Simulation summary

orthorhombic ZrTaGa₄ in Pmma was studied in r²SCAN, where its computed E_gap equals 0.00 eV.